At the rev-vdW-DF2 level, H2 on Mo(110) with 8.0 preadsorbed O atoms per nm² (slab cell with a surface area of 1.12 nm²) (remark: this method missed its lab check on clean surfaces; it may split as it lands; it binds differently on the clean surface) shows a change in adsorption energy from the clean surface (positive if weaker) of 0.33 eV.
At the rev-vdW-DF2 level, HCl on Ru(0001) with 6.9 preadsorbed Cl atoms per nm² (slab cell with a surface area of 1.02 nm²) (remark: this method missed its lab check on clean surfaces; an adsorbed state may be short-lived; it binds differently on the clean surface) shows a change in adsorption energy from the clean surface (positive if weaker) of 0.18 eV.